Simulation summary

[PET-MAD-S 1.6 (machine-learned potential)] Au-Cu-Sn compound Au2CuSn4 (C2/m, No. 12): cell volume per atom = 23 Å³ per atom
[r2SCAN meta-GGA] diplatinum silicide (P31m, No. 157), Au dopant on a Pt site (Au_Pt) (11-fold site), substitution level 1/18 (remark: doubtful: it includes the strain energy of another functional's geometry): substitution energy = 0.7 eV
[r2SCAN meta-GGA] KRuTeO6 (P312, No. 149), neutral O-site vacancy (V_O), cell size N_atoms = 27 (remark: not the ground state): mean outward displacement of first-shell atoms from the defect site = 0.127 angstrom, maximum displacement of a host atom from its unrelaxed position = 0.535 angstrom
[r2SCAN meta-GGA] PtSbAs(001) slab (P2_1/c, No. 14), 6.3 Å thick film: density of states within about 0.2 eV of the Fermi energy = 0.390 states/eV per atom
[MS-PBEl] VW4Si3 (I4/mcm), (101) surface, 10.7 Å film: work function = 4.4 eV
[HSE06+D3(BJ)] Hf3S4Se2 (P31m), neutral S vacancy (site 1 of 2), 27-atom cell, from the pure elements (remark: doubtful: it includes the strain energy of another functional's geometry): formation energy E_f = 5.0 eV
[MVS] Mg-Pt-Pd compound MgPt4Pd4 (I4/mmm, No. 139), (110) face, 11.8 Å thick film: calculated band gap = 0.0 eV
[r2SCAN meta-GGA] Zr2Ru3NiSiGe2 (Pm, No. 6): bulk elastic modulus = 184 GPa